The mean line of the regular O atoms 3 to 5.5 Å from the metal in the amorphous HfO2 in a stack of Ru/a-HfO2/Ru junction with (0001)-oriented electrodes was studied in PBEsol ΔSCF on r2SCAN geometries (remark: one small model of the interface; the stack has a lower, rebuilt form; the oxide's binding energies are probably too high), where its EB(O 1s) relative to EF, calibrated to one measured peak equals 530.46 eV.

The reaction [C5H7O2]* + Ru(chd)(CO)3 → [C5H7O2]Ru(chd)(CO)2* + CO (Ru(chd)(CO)3 = tricarbonyl(1,3-cyclohexadiene)ruthenium) at a full inhibitor layer of acetylacetone (enol) (bound by Hacac + NH2* → C5H7O2* + NH3; 3.4 per nm²) on amorphous Si3N4 film surface with NH2 and NH site densities of 4.3 and 4.3 nm⁻², respectively (1.16 nm² surface unit cell, gas-phase pressure of 10 Pa) was studied in transition-state theory on rev-vdW-DF2//r2SCAN+rVV10 (remark: not checked against measurements; its edge-sharing tetrahedra may be unusually reactive; no saddle was found; one patch of a glass that a learned potential made; the products lie above the transition state; the slab has a lower form; with estimated vibrations), where its log10 of the site-normalized net reaction rate in s⁻¹ at 150 °C, with competing channels neglected equals -9.6, its log10 of the site-normalized net reaction rate in s⁻¹ at 250 °C, with competing channels neglected equals -7.8 and its log10 of the site-normalized net reaction rate in s⁻¹ at 350 °C, with competing channels neglected equals -6.6.

the gas-phase electron-impact dissociative ionization e + Ge(SiCl3)Cl3 → Ge(SiCl3)Cl2⁺ + Cl + 2e was studied in PBE0-D3(BJ)//ωB97X-D3(BJ) (remark: not checked against measurements), where its thermochemical threshold at 0 K equals 11.54 eV.

Within CCSD(T)//ωB97X-D3(BJ), the Mo⁺ + O2CH⁻ ion-pair channel in electron collisions with gas-phase Mo(O2CH) (remark: not checked against measurements) is found to have a thermochemical threshold at 0 K of 7.32 eV.

Within DFT-r2SCAN, a single Na impurity in carbon-doped silicon oxide (SiCOH) with 25% CH2 bridging (charge state q = +1, lowest-energy site per supercell, averaged over supercells) (remark: this method missed its lab check; the glass is a bond-switching model) is found to have a distance between Na and the closest atom of 2.41 angstrom.

the loss of Cl⁻ from CrOCl3 on gas-phase electron attachment to leave neutral CrOCl2 was studied in ωB97M-V//ωB97X-D3(BJ) (remark: not checked against measurements; unsure, as CCSD(T) disagrees), where its thermochemical threshold at 0 K equals -1.60 eV.

The etch step CH3F(g) → CH3 (on 1 O) + F (on 1 Zr) (CH3F breaking its C-F bond) on clean (-111) facet of m-ZrO2 (1.33 nm² surface cell) was studied in transition-state theory on RPBE//r2SCAN+rVV10 (remark: not checked against measurements), where its log10 r (r in s⁻¹ per free site) from the gas phase at 1 Torr, 25 °C equals -25.2, its log10 r (r in s⁻¹ per free site) from the gas phase at 1 Torr, 250 °C equals -13.7 and its log10 r (r in s⁻¹ per free site) from the gas phase at 1 Torr, 600 °C equals -7.4.

A Zn atom (bonded to 4 O at 1.95 to 2.00 Å) in In-Ga-Zn oxide (amorphous, 1:1:4 metal atomic ratio) (pristine structure from quench run 3) was studied in HSE06 on r2SCAN geometries (remark: such values missed their lab check; a learned potential made the glass), where its ⁶⁷Zn quadrupolar coupling constant C_Q equals 12.6 MHz.

Within CCSD(T)//ωB97X-D3(BJ), the gas-phase dissociative electron attachment e⁻ + InHF2 → InF2 + H⁻ (remark: not checked against measurements) is found to have a thermochemical threshold at 0 K of 2.23 eV.

A Mg interstitial (Mg_i) in Si was studied in DFT-HSE06, where its dNN(Mg–Si) at q = +2 equals 2.49 angstrom and its dNN(Mg–Si) at q = +1 equals 2.49 angstrom.

Within harmonic transition-state theory on RPBE//rev-vdW-DF2, CH3CH2CH2(ads) → CH3CHCH2(ads) + H(ads) on Si-terminated PtSi(011) (axes b < a < c) is found to have a decadic logarithm of the forward rate coefficient in s⁻¹ at 200 °C of -0.5, a decadic logarithm of the forward rate coefficient in s⁻¹ at 300 °C of 1.8, a decadic logarithm of the forward rate coefficient in s⁻¹ at 400 °C of 3.4 and a base-10 logarithm of the per-site reverse rate constant in s⁻¹ at 300 °C and unit coverages of 1.2.

Within DFT-r2SCAN, an O atom (bonded to 3 In; 2.83 Å from the defect) (the lower in coupling of 2 such) at interstitial H (charge +1; as a hydroxyl; nearest metals In at 2.7 Å, In at 2.8 Å, In at 3.1 Å, In at 3.2 Å and In at 3.2 Å) in In2O3 with an amorphous structure (remark: such values missed their lab check; a learned potential made the glass; includes a lasting rearrangement of the glass; the sign means little, as η is near 1) is found to have a C_Q(¹⁷O) of 5.34 MHz and an asymmetry parameter η of the electric field gradient tensor of 0.91.

An O atom (bonded to 2 In and 2 Ga; 3.37 Å from the defect) at an O vacancy holding one H (charge +1; as H on metal; the missing O was bonded to 3 In and 1 Ga; nearest metals Ga at 1.9 Å, In at 2.2 Å, In at 2.5 Å, In at 2.8 Å and In at 3.2 Å) in amorphous In-Ga oxide (In:Ga = 1:1) was studied in LAK on r2SCAN geometries (remark: such values missed their lab check; a learned potential made the glass), where its C_Q(¹⁷O) equals 2.10 MHz.

electron-impact ion-pair dissociation of gas-phase [CuI]2 into CuI⁺ and CuI⁻ was studied in r2SCAN-D4//ωB97X-D3(BJ) (remark: not checked against measurements), where its thermochemical threshold at 0 K equals 9.75 eV.

Within HSE06 + Boltzmann transport with a constant relaxation time, CaGa4 (space group I4/mmm) (r2SCAN structure) (remark: the same calculation in r2SCAN missed its lab check on Hall coefficients for a constant mean free path; so anisotropic that a polycrystal's value can lie far from the mean) is found to have an ordinary Hall coefficient for B ∥ a and ωcτ ≪ 1 at 295 K (RH < 0 for electrons) of 2.28 ×10⁻¹⁰ m³/C, an ordinary Hall coefficient R0 in the low-field limit (T = 295 K, H ∥ c, negative for electrons) of 4.37 ×10⁻¹⁰ m³/C and an ordinary RH at 295 K (low-field limit, directional average, negative if electron-like) of 2.98 ×10⁻¹⁰ m³/C.

gaseous TaI2 (name: tantalum diiodide) was studied in PBE0-D3(BJ)//ωB97X-D3(BJ) (remark: the doublet is spin-contaminated, so the true gap may differ much; a ground state's spin is unsure), where its electronic energy difference E(doublet) − E(quartet) equals 0.30 eV.

the As_Ru defect 4.3 Å beneath the Al-terminated (100) surface of RuAl was studied in rev-vdW-DF2 (remark: this method missed its lab check on pure metals), where its substitution energy of As for Ru (As referenced to gas-phase AsH3 minus 3/2 H2, Ru to solid Ru) equals 0.34 eV.

Within r2SCAN+rVV10, the reaction H2O(g) → O(surface) + H2(g) on bare TiN(100) following oxygen adsorption, 22.4 × 10¹⁴ cm⁻² O added (0.71 nm² surface cell) (remark: not checked against measurements; a rebuilt layer, which a real surface needn't reach; the slab may be too thin) is found to have an average ΔE of reaction over the coverage range from zero to the present coverage of -0.53 eV.

Within TASK, a Si vacancy near the interface of pseudomorphic Si0.5Ge0.5 on Si(001) (site with 4 bonded Si neighbours, 2.0 Å into Si from interface 1) (remark: one site in one model; a nearby site is lower; a lower state of another sort isn't counted; the same calculation in HSE06 missed its lab check) is found to have a 0/-2 trap level above the Si0.5Ge0.5 valence band edge of 0.11 eV.

The Al-F pair (Al_Hf–F_O) in ordered Hf0.5Zr0.5O2 (space group Pc) (polar orthorhombic polymorph, (001) planes occupied alternately by hafnium and zirconium, defect of net charge 0 at the oxygen position 2.04 to 2.13 Å from 2 Hf and 2.17 Å from 1 Zr) was studied in DFT-r2SCAN, where its Bader charge on a single O atom at 2.9 Å from the defect centre, the higher of 2 distinct values there equals -1.31 e, its QTAIM charge of a single Zr atom 3.2 Å away from the defect centre equals 2.67 e, its QTAIM charge of a single Hf atom 3.2 Å away from the defect centre equals 2.65 e, its QTAIM charge of a single O atom 3.2 Å away from the defect centre equals -1.31 e, its QTAIM charge of a single O atom 3.3 Å away from the defect centre equals -1.32 e and its QTAIM charge of a single O atom 3.4 Å away from the defect centre equals -1.34 e.

Within B2GP-PLYP-D3(BJ)//ωB97X-D3(BJ), the gas-phase electron-impact dissociative ionization e + MoSCl4 → MoCl4⁺ + S + 2e (remark: not checked against measurements) is found to have a thermochemical threshold at 0 K of 12.00 eV.

hexagonal TiB2 (r²SCAN geometry) was studied in DFT-HSE06, where its resistivity–mean free path product for transport along a, constant-λ approximation equals 20.3 ×10⁻¹⁶ Ω m², its ρ₀λ product along c (constant mean free path approximation) equals 25.8 ×10⁻¹⁶ Ω m² and its constant-mean-free-path ρλ (harmonic mean over the three principal axes) equals 21.9 ×10⁻¹⁶ Ω m².

Within RPBE, Ni-site Cu at the Σ11 symmetric tilt grain boundary with (113) boundary plane and [1-10] tilt axis in fluorite NiSi2 (1 solute atom per 0.72 nm²) (remark: not checked against measurements) is found to have a solute-induced change in the work of separation per solute atom in the Rice-Wang model, lowest-energy site on either fracture surface (negative = embrittling) of -0.64 eV.

Within r2SCAN+rVV10//rev-vdW-DF2, scission of CH3N(CH2)CHCN(CH2)CH3* into CH3N(CH2)CCHN(CH2)CH2* and H* on the (100) face of the δ phase of Ni2Si terminated by Ni (axes b < a < c) (remark: not checked against measurements) is found to have a reaction energy with each species adsorbed separately of 0.23 eV.